With MACE-MPA-0 (machine-learned potential), we obtain for Sc4IrCoNi2 (space group R-3m) a Voigt–Reuss–Hill shear modulus of 51.13 GPa, an E_Hill of 135.2 GPa, a stiffness matrix element C11 of 193.3 GPa, a stiffness matrix element C12 of 93.74 GPa, a stiffness matrix element C13 of 94.06 GPa and a stiffness matrix element C33 of 191.5 GPa.
With HSEsol, we obtain for AgAuNiSn (space group P3m1) (under 10 GPa pressure) a calculated E_gap of 0.00 eV.
With MACE-MPA-0 (machine-learned potential), we obtain for Sr4Sn3O10 (space group I4/mmm) (+0.8% biaxial strain parallel to (100)) an average volume per atom of 14.6 Å³ per atom.
Calculations on Ca2TiSnPN3 (space group Pm) (-2.4% biaxial strain parallel to (001)) with HSE06 hybrid DFT yield a d_max from Ca to its first coordination shell of 2.786 Å and an out-of-plane strain ε⊥ for the (001) orientation of 2.072 %.
With GGA-PBEsol, we obtain for Ag2CuSbS4 (space group I-42m) a DOS within ~0.2 eV of EF of 0.153 states/eV per atom.
With rVV10, we obtain for Pb4H8N2S2 (space group C2/c) (lattice fixed to that of Sn4H8N2S2) an average electron effective mass of 0.52 m_0.
Calculations on Sr3Al3Si2VO14 (space group P321) with CHGNet 0.3.0+D3(BJ) (machine-learned potential) yield a compression modulus of 98 GPa.
Calculations on BaSrZn2Sn2 (space group P-3m1) (-1.6% biaxial strain parallel to (0001)) with r2SCAN meta-GGA yield an average volume per atom of 29.4 Å³ per atom.
With HSE06 hybrid DFT, we obtain for Lu2NiZnO6 (space group C2/m) (lattice fixed to that of La2NiZnO6) a calculated direct band gap of 2.569 eV.
With HSE12s, we obtain for Ni3In (space group P63/mmc) (at 16 GPa) a DOS within ~0.2 eV of EF of 0.254 states/eV per atom, a spin polarization around the Fermi energy of -28.81 % and a highest spin moment of any atom of 0.765 Bohr magnetons.
Calculations on Zn3SbI3 (space group Pm) with PET-OMat-S (machine-learned potential) yield a heat of formation of -0.48 eV per atom.
With PET-OMAD-S (machine-learned potential), we obtain for InGa2BSb4 (space group R3m) an average volume per atom of 27.0 Å³ per atom.
Calculations on VCu3 (space group P63/mmc) (on the lattice of VPd3) with r2SCAN meta-GGA yield a compression modulus of 61 GPa.
Calculations on ZrHfO4 (space group Pmmm) with r2SCAN meta-GGA yield an average volume per atom of 12.6 Å³ per atom.
With HSE06 hybrid DFT, we obtain for TaRuFeIn (space group F-43m) a lowest Γ-point phonon frequency excluding acoustic modes (imaginary reported as negative) of 159.2 cm-1.
Calculations on ZrIrGa5 (space group P4/mmm) with r2SCAN meta-GGA yield a calculated E_gap of 0.00 eV.